First-principles data

When rhombohedral ScTi2Zn9 [R-3m] is calculated with r2SCAN meta-GGA, the field gradient Vzz (Sc) is 0.50 ×10²¹ V/m², the field gradient's asymmetry (Sc) is 0.00, the quadrupole coupling size (Sc) is 2.69 MHz, the highest NQR line (Sc) is 0.576 MHz, the field gradient Vzz (Ti) is 0.67 ×10²¹ V/m² and the field gradient's asymmetry (Ti) is 0.00. When orthorhombic VRh2 [Pnma] is calculated with r2SCAN meta-GGA, the mean Bader basin volume (V) is 8.9 Å³ and the mean Bader basin volume (Rh) is 16.0 Å³. When Nb4Ni2C [Fd-3m] is calculated with r2SCAN meta-GGA, the bulk modulus is 220 GPa. When monoclinic C15H12Cl2N2O3 [Cc] is calculated with r²SCAN+rVV10, the energy of formation is -0.18 eV/atom.